[r2SCAN] FePtPdNi intermetallic in I4̄m2, #119, (100) surface plane, 7.6 Å film: computed band gap = 0.0 eV
[HSE06] Sn2HgBi2 in P-1, (100) surface, 8.8 Å film: computed band gap = 0.0 eV
[mBJ] Bi₃O₄Cl in P4/mmm, #123: computed band gap = 1.9 eV; vs measured: Bi3O4Cl (phase not stated): band gap = 2.8 eV
[LDA] rhombohedral Ni₃Se₂ (0001) surface in R32, #155, 19.0 Å film: computed band gap = 0.0 eV
[PBEsol+SOC] Ir₄Co intermetallic in R3̄m, #166: computed band gap = 0.0 eV
[r2SCAN] SmPdZn intermetallic in P6̄2m, #189: computed band gap = 0.0 eV
[PBEsol+D3(BJ)] MgZnGa intermetallic in P6̄m2, #187, (112̄0) surface plane, 13.0 Å film: computed band gap = 0.0 eV
[r2SCAN+D3(BJ)] Ir₃Zn intermetallic in I4/mmm, #139, (100) surface plane, 9.6 Å film: computed band gap = 0.0 eV